Calculated properties

Formula, Case, Theory, Remark, Harmonic wavenumber (intensity-weighted mean) [cm-1], Harmonic wavenumber with D in place of H [cm-1]
(101)-oriented alpha-cristobalite SiO₂ with 4.9 Q3 Si-OH surface sites per nm², "band of the Si-O stretch of OH bonded to Si (mixed with the motion of the slab's own bonds; bend of OH bonded to Si; 2 modes per cell) at the reacting site before the step O-SiMe3* + InMe3 → O-InMe2* + SiMe4 (earlier: SiMe3(NMe2) binds at O-H and loses NMe2 as HNMe2), 1.6 nm² cell", r2SCAN+rVV10, such values missed their lab check in r2SCAN+rVV10, 971, 939